{"formula": "alpha-TeI", "measured": "optical gap 1.0 eV (α, powder, diffuse reflectance)", "xc": "r²SCAN+rVV10", "calculated bandgap [eV]": 0.94}